Simulation summary

Calculations on a (110) slab of LaCu$_{2}$In (roughly 7 Å in thickness, outermost In sites occupied by Sc) with DFT-PBEsol yield an electronic density of states near the Fermi level (within about 0.2 eV) of 1.059 states/eV per atom.
Calculations on Mo (001) (d$_{slab}$ = 6.3 Å) with DFT-PBEsol yield an electronic density of states near the Fermi level (within about 0.2 eV) of 1.274 states/eV per atom.
Calculations on ZrSnSe$_{2}$Te$_{2}$ (space group Pm) with DFT-PBE yield an electronic density of states near the Fermi level (within about 0.2 eV) of 0.287 states/eV per atom.
Calculations on ordered In$_{0.5}$Ga$_{0.5}$Sb (010) (space group Cm) (d$_{slab}$ = 8.5 Å) with DFT-PBEsol yield an electronic density of states near the Fermi level (within about 0.2 eV) of 0.352 states/eV per atom.
With PBE+D3(BJ), we obtain for a two-dimensional (2D) nanosheet of CdSnS$_{3}$ (space group R3m) (thickness of 2 layers) an electronic density of states near the Fermi level (within about 0.2 eV) of 0.257 states/eV per atom.
With rev-vdW-DF2, we obtain for a two-dimensional (2D) nanosheet of CuSnO$_{2}$ (space group P4mm) (1-layer) (remark: doubtful) an electronic density of states near the Fermi level (within about 0.2 eV) of 0.241 states/eV per atom.
Calculations on ordered Sn$_{0.25}$Ge$_{0.75}$ (space group R3m) with DFT-PBEsol yield an electronic density of states near the Fermi level (within about 0.2 eV) of 0.066 states/eV per atom.
Calculations on Cu$_{3}$Al (010) (space group P2$_{1}$/m) (d$_{slab}$ = 6.7 Å) with PBE+D3 (remark: doubtful) yield an electronic density of states near the Fermi level (within about 0.2 eV) of 0.313 states/eV per atom.
Calculations on AgCo$_{3}$ (111) (space group Pm-3m) (d$_{slab}$ = 8.5 Å) with DFT-PBE yield an electronic density of states near the Fermi level (within about 0.2 eV) of 1.009 states/eV per atom, a near-E$_{F}$ spin polarization of -71.25 % and a largest single-site spin moment (m$_{max}$) of 1.837 Bohr magnetons.
With DFT-PBE, we obtain for D03 TaW$_{3}$ (110) (d$_{slab}$ = 9.0 Å) an electronic density of states near the Fermi level (within about 0.2 eV) of 0.727 states/eV per atom.
Calculations on LaNiSi (110) (space group I4$_{1}$md) (d$_{slab}$ = 5.8 Å) with DFT (LDA) yield an electronic density of states near the Fermi level (within about 0.2 eV) of 0.800 states/eV per atom.
With revPBE, we obtain for L12 WCo$_{3}$ (111) (d$_{slab}$ = 8.3 Å) an electronic density of states near the Fermi level (within about 0.2 eV) of 1.032 states/eV per atom, a near-E$_{F}$ spin polarization of -50.53 % and a largest single-site spin moment (m$_{max}$) of 0.667 Bohr magnetons.
With DFT-PBEsol, we obtain for WCrSi$_{4}$ (100) (space group C2/m) (d$_{slab}$ = 3.8 Å) (remark: doubtful) an electronic density of states near the Fermi level (within about 0.2 eV) of 1.319 states/eV per atom.
With rev-vdW-DF2, we obtain for 1T''-NbTe$_{2}$ (010) (d$_{slab}$ = 5.4 Å) an electronic density of states near the Fermi level (within about 0.2 eV) of 0.697 states/eV per atom.
With DFT-r2SCAN, we obtain for a (111) slab of NbZn$_{3}$ (approximately 9 Å thick) an electronic density of states near the Fermi level (within about 0.2 eV) of 0.622 states/eV per atom.
Calculations on L12 Fe$_{3}$Ge (111) (d$_{slab}$ = 10.5 Å) with DFT (LDA) yield an electronic density of states near the Fermi level (within about 0.2 eV) of 0.721 states/eV per atom, a near-E$_{F}$ spin polarization of -51.67 % and a largest single-site spin moment (m$_{max}$) of 2.213 Bohr magnetons.
Calculations on a (100) slab of NbAl$_{3}$ (roughly 8 Å in thickness, outermost Al sites occupied by Ni) with DFT-PBE yield an electronic density of states near the Fermi level (within about 0.2 eV) of 1.055 states/eV per atom.
With DFT-PBE, we obtain for MnFe$_{2}$CoNi$_{2}$ (space group P2/m) an electronic density of states near the Fermi level (within about 0.2 eV) of 0.698 states/eV per atom, a near-E$_{F}$ spin polarization of -43.98 % and a largest single-site spin moment (m$_{max}$) of 3.204 Bohr magnetons.
Calculations on a (100) film of NaZnSb (about 11 Å thick, with In for the outermost Na) with DFT-PBEsol yield an electronic density of states near the Fermi level (within about 0.2 eV) of 0.223 states/eV per atom.
Calculations on Li$_{2}$RuSb$_{2}$ (010) (space group Cmcm) (d$_{slab}$ = 7.0 Å) with DFT (LDA) yield an electronic density of states near the Fermi level (within about 0.2 eV) of 0.398 states/eV per atom.
With PBE+D3(BJ), we obtain for BaMg$_{2}$Tl (110) (space group Fm-3m) (d$_{slab}$ = 8.1 Å) (remark: doubtful) an electronic density of states near the Fermi level (within about 0.2 eV) of 0.642 states/eV per atom.
Calculations on ordered Hf$_{0.4}$Zr$_{0.6}$N (100) (space group C2/m) (d$_{slab}$ = 13.9 Å) with r2SCAN+SOC yield an electronic density of states near the Fermi level (within about 0.2 eV) of 0.290 states/eV per atom.
With DFT-PBE, we obtain for a (100) film of TiNbO4 (about 10 Å thick ({110} on the underlying tetragonal axes)) (remark: doubtful: a missing or small moment may come from starting with too little spin, or none) an electronic density of states near the Fermi level (within about 0.2 eV) of 0.427 states/eV per atom.
With LDA+SOC, we obtain for AlB2-type YB$_{2}$ (11-20) (d$_{slab}$ = 11.5 Å) an electronic density of states near the Fermi level (within about 0.2 eV) of 0.386 states/eV per atom.
Calculations on β-Pt$_{2}$Si (10-10) (d$_{slab}$ = 22.5 Å) with DFT-PBEsol yield an electronic density of states near the Fermi level (within about 0.2 eV) of 0.232 states/eV per atom.
Calculations on CoCu5 (space group P2/m) with RPBE yield an electronic density of states near the Fermi level (within about 0.2 eV) of 0.549 states/eV per atom, a near-E$_{F}$ spin polarization of -42.67 % and a largest single-site spin moment (m$_{max}$) of 1.417 Bohr magnetons.
Calculations on a sheet of HfSTe (space group P3m1) (3 layers) with DFT (LDA) yield an electronic density of states near the Fermi level (within about 0.2 eV) of 0.239 states/eV per atom.
With DFT-PBEsol, we obtain for the (100) surface of TiVO4 (space group Cmmm) (9.7 Å film) an electronic density of states near the Fermi level (within about 0.2 eV) of 0.347 states/eV per atom, a near-E$_{F}$ spin polarization of 91.70 % and a largest single-site spin moment (m$_{max}$) of 0.974 Bohr magnetons.
Calculations on PtAs$_{2}$ (001) (space group C2/m) (d$_{slab}$ = 22.1 Å) with optB88-vdW yield an electronic density of states near the Fermi level (within about 0.2 eV) of 0.388 states/eV per atom.
With DFT (LDA), we obtain for the (001) surface of GaAl2As3 (space group Immm) (11.2 Å film) an electronic density of states near the Fermi level (within about 0.2 eV) of 0.383 states/eV per atom.
With optB88-vdW, we obtain for TiCo (110) (space group Pm-3m) (d$_{slab}$ = 12.5 Å) (remark: doubtful) an electronic density of states near the Fermi level (within about 0.2 eV) of 0.948 states/eV per atom.
With WC, we obtain for hexagonal close-packed Y an electronic density of states near the Fermi level (within about 0.2 eV) of 1.947 states/eV per atom.